crystal; case; method; remark; axial part (A∥ − A_iso)/2 of the niobium-93 hyperfine tensor [MHz]
monoclinic HfO₂; F atom occupying an O lattice site next to a Nb atom occupying a Hf lattice site, charge +1, spin 1/2, on the O site with 3 Hf at a mean 2.08 Å, about C1 symmetry, nucleus: Nb with 6 O at 1.99 to 2.21 Å and 1 F at 2.22 Å, part of the defect and with the most spin; DFT-HSE06; "transition-metal guests' couplings missed their lab check; the orbital term is left out, and may be large"; -110